compound  symmetry  system  functional  remark  result
AgGa4Al3  C2/m  -  SevenNet-0 (machine-learned potential)  doubtful: it relaxed to a cell whose proportions differ from the given one's by over 8%  G_VRH 5.15 GPa; Hill Young's modulus EH 15.00 GPa; Poisson's ratio (Voigt–Reuss–Hill average) 0.455; vL (polycrystal) 3.438 km s⁻¹; speed of sound (shear waves, polycrystal) 0.985 km s⁻¹; θD^el 127.0 K
In5As2Sb3  C2/m  (100) surface plane, 11.9 Å thick film  DFT-LDA  doubtful: it includes the strain energy of another functional's geometry  γ_surf 0.64 J/m^2
B2NP  Pmc21  S at the P position (S_P), 1 out of 16  r2SCAN meta-GGA  -  length of lattice vector a 2.897 Å; length of lattice vector b 5.019 Å; lattice parameter c 4.775 Å; ⟨dNN⟩ (dopant site, 4-fold coordination) 1.961 Å; change in average atomic volume -0.045 %
Li3CuCl4  R3m  (11-20) surface plane, 5.7 Å thick film  r2SCAN+D3(BJ)  -  ionization energy 5.28 eV
CoNi3  R-3m  (10-10) surface plane, 4.9 Å thick film  r2SCAN meta-GGA  -  magnetization M 1.05 μ_B/atom
Zr2TiNb3N6  P3m1  neutral Zr vacancy (V_Zr) (site 2 of 2), 48-atom supercell, referenced to the pure elements  HSE06 hybrid DFT  doubtful: it includes the strain energy of another functional's geometry  formation energy 3.28 eV
Zr2S  P63/mmc  neutral Kr at an interstitial site (Kr_i), simulation box of 24 atoms  r2SCAN meta-GGA  -  maximum atomic displacement in the host lattice 0.256 Å
Cs2Li2TiO4  P-1  As substituting for O (site 2 of 4), 1 in 16  SevenNet-0+D3(BJ) (machine-learned potential)  -  ΔE_sub 4.59 eV
Ga2Ge2O7  C2/m  -  DFT (PBEsol)  -  lowest zone-center optical phonon frequency (negative if imaginary) -26.94 cm^-1
Ni2SiO4  Fd-3m  Se at the Ni position (Se_Ni), 1 out of 8  r2SCAN meta-GGA  -  total spin magnetic moment of the cell 14 μ_B; maximum local spin moment 1.696 μ_B
TaMn2B4  Immm  (010) surface plane, 7.8 Å thick film  DFT-LDA  -  magnetization M 0.51 μ_B/atom
Hf3S5Te  P31m  two-dimensional (2D) nanosheet, layer count 1  PET-OMat-S+D3(BJ) (machine-learned potential)  -  cleaving energy 0.38 J/m^2
Mg5CdS6  C2/m  (010) surface, 5.5 Å film  r2SCAN meta-GGA  -  EA 3.73 eV
HgGeSe  P21/m  (010) surface plane, 4.0 Å thick film  HISS+SOC  -  computed band gap 1.59 eV
WMo3S6Te2  Pm  -  GW (G0W0 from r2SCAN)  -  computed width of the largest electronic gap close to EF 1.239 eV; computed gap between the highest occupied and lowest unoccupied levels 1.239 eV
BaMgAu2  -  slab model of the (11-20) surface, about 14 Å thick, orientation given in the ordered crystal's axes, with silver in place of the outermost gold  HSE06 hybrid DFT  -  electronic density of states near the Fermi level (within about 0.2 eV) 0.474 states/eV per atom